DFT results

At the r2SCAN on HSE06 geometries level, a C–Mg defect pair (C_N–Mg_Al) in aluminum nitride (AlN) (charge -1, spin 1/2, about C3v symmetry, nucleus: Al with 4 N at 1.88 to 1.90 Å, 4.25 Å from the atom with the most spin, mean of 6 alike) shows a quadrupole coupling eQVzz/h of ²⁷Al of 1.81 MHz and a net spin on the atom (in its Voronoi cell) of 0.002 electrons. At the r2SCAN on HSE06 geometries level, a Ga–vacancy defect pair (Ga_Al–Vac_Al) in theta-Al2O3 (charge -2, spin 1/2, on the Al site with 4 O at a mean 1.77 Å and the Al site with 4 O at a mean 1.77 Å, about C1 symmetry, nucleus: Al with 6 O at 1.84 to 2.05 Å, 1.89 Å from the atom with the most spin) shows a quadrupole coupling eQVzz/h of ²⁷Al of 3.79 MHz and a net spin on the atom (in its Voronoi cell) of -0.006 electrons.